We ran PBEsol on Co1 Rh1 (space group P3m1, No. 156) (P3m1-type order, 12% pairs of dissimilar atoms) and found that its ΔE$_{f}$ is 0.08 eV atom⁻¹. When NaSr2OsS6 (space group Fm-3m) is calculated with PBEsol, the electronic density of states near the Fermi level (within about 0.2 eV) is 0.877 states/eV per atom. We ran EAM (force field) on Fe2 Ni4 Pd1 Pt1 (space group Pmmm, No. 47) and found that its softest optical mode frequency at q = 0 (negative if unstable) is 100.5 cm-1. When ordered In$_{0.5}$Al$_{0.5}$BN$_{2}$ (space group P3m1, No. 156) is calculated with PBE, the bulk modulus K is 207 GPa.